Computed values

[r2SCAN+rVV10] La,Ge-codoped polar orthorhombic (Pca2_1) ZrO2 with La on 12.5% and Ge on 6.25% of the cation sites and compensating vacancies on 3.12% of the O sites, stress-free, one quasi-random Zr26La4Ge2O62 cell (remark: not checked against measurements; the polar phase is strongly distorted; a more distorted form of the stress-free polar phase is lower): mean optical permittivity = 4.85
[a mean-field microkinetic model on r2SCAN+rVV10//rev-vdW-DF2 (worse than guessing on published processes)] RhSi deposition by thermal ALD on (011)-oriented, silicon-terminated RhSi (isostructural with MnP, b < a < c) exposed to dicarbonyl(η5-cyclopentadienyl)rhodium and then SiH2Cl2 in each cycle, doses: 10 Pa for 2 s then 100 Pa for 10 s, with 5 s purges (remark: this model missed its lab check; the model has no sink for the precursor's carbon, so any that stays limits growth; some by-products' volatility is assumed; self-limited growth, with solid C favoured): net Rh growth per cycle (400 °C) = 4.8 atoms/nm², net Si growth per cycle (400 °C) = 5.0 atoms/nm²
[LAK on r2SCAN geometries] InGaZnO4 in the amorphous state, O atom (bonded to 2 In and 2 Zn; 2.61 Å from the defect) at an O vacancy holding two H (charge +2; as one H on metal and a hydroxyl; the missing O was bonded to 1 In and 2 Ga; nearest metals Ga at 1.9 Å, Ga at 2.1 Å, In at 2.3 Å, Zn at 2.9 Å and Zn at 3.1 Å) (remark: such values missed their lab check; a learned potential made the glass; includes a lasting rearrangement of the glass): quadrupole coupling C_Q of ¹⁷O = -2.65 MHz
[r2SCAN+rVV10//rev-vdW-DF2] reaction Mo(PhEt)2* → Mo(cyclo[C(CHCH3)CHCHCHCHCH])(PhEt)* + H* on Mo(110) precovered with 4.6 O per nm², 1.75 nm² cell, PhEt: ethylbenzene (remark: the same calculation in rev-vdW-DF2 missed its lab check on clean surfaces' barriers; any barrier to entering the layer is left out): energy of the transition state relative to the gas-phase reactant = -1.91 eV
[rev-vdW-DF2] the reaction CH3C(CH)N* → CH2C(CH)N* + H* on Si-terminated hexagonal MoSi2(10-11) (remark: not checked against measurements): reaction energy (each species adsorbed separately) = 0.16 eV
[DFT-r2SCAN] α-quartz SiO2, B at an interstitial site, charge +1, C1 symmetry, local vibrational mode: the 3rd highest of 3, mainly a stretch of O-B, in a phonon gap (remark: the structure may be metastable in r2SCAN; may lie within the host's longitudinal optical band): share of the mode's kinetic energy (on the defect's B) = 0.47, share of the mode's kinetic energy (on a nearby Si, the higher in share of 2 such) = 0.14, share of the mode's kinetic energy (on an O 1.51 Å from the defect's B) = 0.12, share of the mode's kinetic energy (on an O 1.30 Å from the defect's B) = 0.09, share of the mode's kinetic energy (on a nearby Si, the lower in share of 2 such) = 0.02, angle of the motion from the c axis (for the defect's B) = 83 degrees
[r2SCAN+rVV10] amorphous Si36N22C28H54 (SiCN:H, [H] = 39 at.%), reaction Si-N + HF → Si-F + H-N of one molecule with one Si-N bond, at one 1.73 Å bond picked as typical, with the attacked Si bonded to 1 H and 3 N, and the leaving N to 3 Si at angles of 100° and 131° to the bond (remark: this method missed its lab check on reaction energies; the glass is a bond-switching model; the attacked bond doesn't fully break): reaction energy (from the free gas and the empty glass, negative if favourable) = -0.29 eV
[HSE06 on r2SCAN+rVV10 geometries] AlN, layered hexagonal, buckling suppressed by constraint, cation-site dopants Mg (25%) and Ta (12.5%), clamped to the wurtzite phase's (0001) plane at 0% biaxial strain, one quasi-random Al30Mg12Ta6N48 cell (remark: not checked against measurements): energy relative to the wurtzite film = 228.8 meV per formula unit
[r2SCAN+rVV10 with HSE06 band edges] zincblende AlSb, Ta at an interstitial site (remark: a lower state may be missing; such peaks were too low in GaN): emission peak if radiative (hole capture at charge 0) = 0.94 eV
[a collision-limit estimate on CCSD(T)//PBE0-D3(BJ)] the gas-phase reaction AlEt3(NCMe) → AlEt3 + MeCN, NCMe: acetonitrile (remark: not checked against measurements): log10 of an upper bound on the high-pressure rate constant in s⁻¹ (200 °C) = 9.3, log10 of an upper bound on the high-pressure rate constant in s⁻¹ (300 °C) = 10.7, log10 of an upper bound on the high-pressure rate constant in s⁻¹ (400 °C) = 11.7
[CCSD(T)//ωB97X-D3(BJ)] the gas-phase ion-pair formation e⁻ + SeO2Br2 → SeO2Br⁺ (rearranged) + Br⁻ + e⁻ (remark: not checked against measurements): thermochemical threshold energy at 0 K = 7.18 eV
[DFT (LDA)] polar orthorhombic (Pca21) Hf0.5Zr0.5O2 with Sc on 6.25% of the cation sites and compensating vacancies on 1.56% of the O sites, clamped to the polar phase's (111) plane at 0% biaxial strain, in its own lowest orientation, one quasi-random Hf15Zr15Sc2O63 cell (remark: not checked against measurements): shortest edge of the pseudocubic cell = 5.001 Å, middle edge of the pseudocubic cell = 5.026 Å, longest edge of the pseudocubic cell = 5.184 Å